First-principles data

formula; space group; case; functional; remark; result
LiBeBO3; P-1; electron carriers; r2SCAN + SOC; -; "peak τ-scaled power factor σS²/τ at room temperature 3.5 ×10¹⁰ W/(m K² s); peak τ-scaled power factor σS²/τ at 600 K 11 ×10¹⁰ W/(m K² s); peak τ-scaled power factor σS²/τ at 900 K 21 ×10¹⁰ W/(m K² s)"
Ba2Ca2BiSbS; I4mm; electron carriers; HSE06 + SOC; -; "peak τ-scaled power factor σS²/τ at room temperature 2.7 ×10¹⁰ W/(m K² s); peak τ-scaled power factor σS²/τ at 600 K 7.2 ×10¹⁰ W/(m K² s); peak τ-scaled power factor σS²/τ at 900 K 13 ×10¹⁰ W/(m K² s)"
CuAlGeTe4; I-4; electron carriers; HSE06 + SOC; -; "max. power factor/τ (Seebeck magnitude ≥ 100 μV/K, T = 300 K) 2.5 ×10¹⁰ W/(m K² s); max. power factor/τ (Seebeck magnitude ≥ 100 μV/K, T = 600 K) 7.3 ×10¹⁰ W/(m K² s); max. power factor/τ (Seebeck magnitude ≥ 100 μV/K, T = 900 K) 24 ×10¹⁰ W/(m K² s)"
K2UO4; I4/mmm; electron carriers; r2SCAN + SOC; "The undoped crystal's own electrons and holes change the coefficient by 10 μV/K or more up to 10¹⁸ per cm³ at 900 K, and the second set's often at heavier doping and lower temperature too. Those values hang on the gap, and on giving electrons and holes the same relaxation time. r2SCAN usually makes a gap too narrow. HSE06 gives these bands a gap of 3.20 eV; The electrons are so heavy that they may hop rather than move in bands, which the calculation assumes"; "peak τ-scaled power factor σS²/τ at room temperature 6.3 ×10¹⁰ W/(m K² s); peak τ-scaled power factor σS²/τ at 600 K 11 ×10¹⁰ W/(m K² s); peak τ-scaled power factor σS²/τ at 900 K 13 ×10¹⁰ W/(m K² s)"
BiTe2; C2/m; electron carriers; HSE06 + SOC; -; max. power factor/τ (Seebeck magnitude ≥ 100 μV/K, T = 300 K) 3.2 ×10¹⁰ W/(m K² s)
Sr2Sc2O5; C2/m; holes; r2SCAN + SOC; -; "peak τ-scaled power factor σS²/τ at room temperature 15 ×10¹⁰ W/(m K² s); peak τ-scaled power factor σS²/τ at 600 K 28 ×10¹⁰ W/(m K² s); peak τ-scaled power factor σS²/τ at 900 K 34 ×10¹⁰ W/(m K² s)"
Cu2ZnSiSe3S; Cm; electron carriers; HSE06 + SOC; -; "peak τ-scaled power factor σS²/τ at room temperature 4.0 ×10¹⁰ W/(m K² s); peak τ-scaled power factor σS²/τ at 600 K 15 ×10¹⁰ W/(m K² s); peak τ-scaled power factor σS²/τ at 900 K 31 ×10¹⁰ W/(m K² s)"
Na6Be8O11; P-1; holes; HSE06 + SOC; -; "peak τ-scaled power factor σS²/τ at room temperature 12 ×10¹⁰ W/(m K² s); peak τ-scaled power factor σS²/τ at 600 K 13 ×10¹⁰ W/(m K² s); peak τ-scaled power factor σS²/τ at 900 K 13 ×10¹⁰ W/(m K² s)"
Cu2MgS2; P-3m1; electron carriers; HSE06 + SOC; -; "peak τ-scaled power factor σS²/τ at room temperature 1.8 ×10¹⁰ W/(m K² s); peak τ-scaled power factor σS²/τ at 600 K 6.2 ×10¹⁰ W/(m K² s); peak τ-scaled power factor σS²/τ at 900 K 20 ×10¹⁰ W/(m K² s)"
Li2Ti6O13; C2/m; electron carriers; HSE06 + SOC; The electrons are so heavy that they may hop rather than move in bands, which the calculation assumes; "peak τ-scaled power factor σS²/τ at room temperature 11 ×10¹⁰ W/(m K² s); peak τ-scaled power factor σS²/τ at 600 K 13 ×10¹⁰ W/(m K² s); peak τ-scaled power factor σS²/τ at 900 K 15 ×10¹⁰ W/(m K² s)"
P2TeSe6; R3; holes; HSE06 + SOC; -; "peak τ-scaled power factor σS²/τ at room temperature 13 ×10¹⁰ W/(m K² s); peak τ-scaled power factor σS²/τ at 600 K 30 ×10¹⁰ W/(m K² s); peak τ-scaled power factor σS²/τ at 900 K 37 ×10¹⁰ W/(m K² s)"
Sr2ScO3F; P4/nmm; electrons; HSE06 + SOC; -; "peak τ-scaled power factor σS²/τ at room temperature 2.8 ×10¹⁰ W/(m K² s); peak τ-scaled power factor σS²/τ at 600 K 7.6 ×10¹⁰ W/(m K² s); peak τ-scaled power factor σS²/τ at 900 K 12 ×10¹⁰ W/(m K² s)"